{"formula": "triclinic copper(II) tantalate", "sg": "P-1, triclinic", "xc": "r2SCAN+U", "heat of formation [eV atom⁻¹]": -2.6}
{"formula": "monoclinic Ba2AgNi3F12", "sg": "C2/m, monoclinic", "xc": "r2SCAN+U", "heat of formation [eV atom⁻¹]": -2.7}
{"formula": "monoclinic C11H16Cl2N2OPd", "sg": "C2, monoclinic", "xc": "r2SCAN+rVV10", "heat of formation [eV atom⁻¹]": -0.2}
{"formula": "monoclinic BiUS4", "sg": "P2/m, monoclinic", "xc": "r2SCAN+rVV10", "heat of formation [eV atom⁻¹]": -1.1}
{"formula": "AgBiOSe", "sg": "Pca21", "xc": "r2SCAN", "heat of formation [eV atom⁻¹]": -0.7}
{"formula": "monoclinic TlBiSiS4", "sg": "P2_1/c, monoclinic", "xc": "r2SCAN+rVV10", "heat of formation [eV atom⁻¹]": -0.7}
{"formula": "monoclinic CaIrBr6", "sg": "C2/m, monoclinic", "xc": "r2SCAN+rVV10", "heat of formation [eV atom⁻¹]": -1.0}
{"formula": "monoclinic Na3Mg2TcO6", "sg": "C2/m, monoclinic", "xc": "r2SCAN", "heat of formation [eV atom⁻¹]": -2.2}
{"formula": "U3Ru4Al12", "sg": "P63/mmc", "xc": "r2SCAN", "heat of formation [eV atom⁻¹]": -0.6}
{"formula": "triclinic C18H13BF2N2O3", "sg": "P-1, triclinic", "xc": "r2SCAN+rVV10", "heat of formation [eV atom⁻¹]": -0.3}
{"formula": "PtBr4", "sg": "P2/c", "xc": "r2SCAN+rVV10", "heat of formation [eV atom⁻¹]": -0.3, "experiment": "PtBr4 (Pbca): formation enthalpy -0.3294 eV/atom (298.15 K)"}
{"formula": "orthorhombic Na2LiHgCl5", "sg": "Cmc2_1, orthorhombic", "xc": "r2SCAN+rVV10", "heat of formation [eV atom⁻¹]": -1.7}
{"formula": "monoclinic BaMg3Pt2", "sg": "C2/m, monoclinic", "xc": "r2SCAN", "heat of formation [eV atom⁻¹]": -0.7}
{"formula": "cubic YScNiCu", "sg": "F-43m, cubic", "xc": "r2SCAN", "heat of formation [eV atom⁻¹]": -0.3}
{"formula": "hexagonal Rb4KNaBi2", "sg": "P-6m2, hexagonal", "xc": "r2SCAN+rVV10", "heat of formation [eV atom⁻¹]": -0.5}
{"formula": "monoclinic KGeAsSe3", "sg": "P2_1/m, monoclinic", "xc": "r2SCAN+rVV10", "heat of formation [eV atom⁻¹]": -0.5}
{"formula": "Ba2MnSnTe5", "sg": "Cmc21", "xc": "r2SCAN+rVV10", "heat of formation [eV atom⁻¹]": -1.1}
{"formula": "rhombohedral Y4Ir2Au", "sg": "R-3m, rhombohedral", "xc": "r2SCAN", "heat of formation [eV atom⁻¹]": -0.8}
{"formula": "tetragonal Sr2Y2Si2O", "sg": "I4/mmm, tetragonal", "xc": "r2SCAN", "heat of formation [eV atom⁻¹]": -1.4}
{"formula": "trigonal GdSiBr", "sg": "P-3m1, trigonal", "xc": "r2SCAN+rVV10", "heat of formation [eV atom⁻¹]": -1.4}
{"formula": "orthorhombic Y2In", "sg": "Cmcm, orthorhombic", "xc": "r2SCAN", "heat of formation [eV atom⁻¹]": -0.4}
{"formula": "trigonal LaEuPd2As2", "sg": "P-3m1, trigonal", "xc": "r2SCAN", "heat of formation [eV atom⁻¹]": -1.3}
{"formula": "orthorhombic Sc3AuZn", "sg": "Cmcm, orthorhombic", "xc": "r2SCAN", "heat of formation [eV atom⁻¹]": -0.5}
{"formula": "orthorhombic ZrNb2Sn", "sg": "Cmcm, orthorhombic", "xc": "r2SCAN", "heat of formation [eV atom⁻¹]": -0.3}
{"formula": "Ni2RhPd", "sg": "P4/mmm", "xc": "r2SCAN", "heat of formation [eV atom⁻¹]": 0.0}
{"formula": "tetragonal Ba2Pt4Ga3Bi", "sg": "P-4m2, tetragonal", "xc": "r2SCAN", "heat of formation [eV atom⁻¹]": -0.8}
{"formula": "La3CAs", "sg": "Cmcm", "xc": "r2SCAN+rVV10", "heat of formation [eV atom⁻¹]": -0.8}
{"formula": "monoclinic CaAgAl4", "sg": "C2/m, monoclinic", "xc": "r2SCAN", "heat of formation [eV atom⁻¹]": -0.2}
{"formula": "monoclinic AuBiAs2", "sg": "C2/m, monoclinic", "xc": "r2SCAN", "heat of formation [eV atom⁻¹]": 0.0}
{"formula": "Y8InSb3Te4", "sg": "R-3m", "xc": "r2SCAN+rVV10", "heat of formation [eV atom⁻¹]": -1.4}
{"formula": "tetragonal Ba5Ca2", "sg": "I4/mmm, tetragonal", "xc": "r2SCAN", "heat of formation [eV atom⁻¹]": 0.0}
{"formula": "Ca3Rh2Bi3", "sg": "Cmcm", "xc": "r2SCAN+rVV10", "heat of formation [eV atom⁻¹]": -0.7}